DFT results

With RPBE ΔSCF on r²SCAN+rVV10 geometries, we obtain for a surface Ni atom (bonded to 4 Si, and to C of the adsorbate; 0.1 Å above the adsorbate-free surface's top heavy atom) beside intact adsorbed CpH on bare Pnma-NiSi(010) (shortest cell edge along b) (adsorbate coverage of 0.89 per nm²) (remark: its lab check passed, but had no case like this; the thin slab distorts; the surface is metastable, as it has a lower form; its calibration, in a metal, may not carry over) a core-level Ni 2p3/2 binding energy (from the Fermi level, calibrated to one measured line) of 852.88 eV.